Calculated properties

SrPd5Sn3 [Cmcm]
functional: r2SCAN
interband ε2 (3 eV): 7.5
interband ε2 (5 eV): 5.4

BIrNSr [P4/nmm]
functional: r2SCAN
interband ε2 (3 eV): 5.7
interband ε2 (5 eV): 5.5

Ag2AuInMg2Sc2 [P-4m2]
functional: r2SCAN
interband ε2 (3 eV): 12
interband ε2 (5 eV): 8.4

CaGa2PdZn [I-4m2]
functional: r2SCAN
interband ε2 (0.5 eV): 67
interband ε2 (0.75 eV): 31
interband ε2 (1 eV): 25
interband ε2 (1.25 eV): 15
interband ε2 (1.5 eV): 13
interband ε2 (2 eV): 10

AlMg2Pd [P63/mmc]
functional: r2SCAN
interband ε2 (0.5 eV): 31
interband ε2 (0.75 eV): 25
interband ε2 (1 eV): 12
interband ε2 (1.25 eV): 9.9
interband ε2 (1.5 eV): 13
interband ε2 (2 eV): 22

Ca3Pd4Si4 [Immm]
functional: r2SCAN
interband ε2 (0.5 eV): 65
interband ε2 (0.75 eV): 47
interband ε2 (1 eV): 30
interband ε2 (1.25 eV): 26
interband ε2 (1.5 eV): 17
interband ε2 (2 eV): 9.4

RbCH4 [Pnma]
functional: r2SCAN+rVV10
interband ε2 (3 eV): 0.13
interband ε2 (5 eV): 0.13

Fe3MgMn3P4 [P-6m2]
functional: r2SCAN
interband ε2 (0.5 eV): 39
interband ε2 (0.75 eV): 31
interband ε2 (1 eV): 29
interband ε2 (1.25 eV): 27
interband ε2 (1.5 eV): 25
interband ε2 (2 eV): 19

BaS3Ta [Pnma]
functional: r2SCAN
interband ε2 (3 eV): 11
interband ε2 (5 eV): 4.4

Co3Fe [P4/mmm]
functional: r2SCAN
interband ε2 (3 eV): 15
interband ε2 (5 eV): 4.6

AlLaMg2 [F-43m]
functional: r2SCAN
interband ε2 (3 eV): 12
interband ε2 (5 eV): 6.9

Ba2Ga3Rh2 [C2/m]
functional: r2SCAN
interband ε2 (0.5 eV): 57
interband ε2 (0.75 eV): 49
interband ε2 (1 eV): 33
interband ε2 (1.25 eV): 20
interband ε2 (1.5 eV): 18
interband ε2 (2 eV): 14

AuN4Zr6 [Cmcm]
functional: r2SCAN
interband ε2 (3 eV): 9.6
interband ε2 (5 eV): 6.5

V6RhGe [Pm-3]
functional: r2SCAN
interband ε2 (0.5 eV): 101
interband ε2 (0.75 eV): 52
interband ε2 (1 eV): 65
interband ε2 (1.25 eV): 68
interband ε2 (1.5 eV): 54
interband ε2 (2 eV): 34

Bi2In2Sn3 [Pnnm]
functional: r2SCAN+rVV10
interband ε2 (3 eV): 8.4
interband ε2 (5 eV): 3.0

BiLa5S4 [I4/mmm]
functional: r2SCAN+rVV10
interband ε2 (3 eV): 3.6
interband ε2 (5 eV): 5.5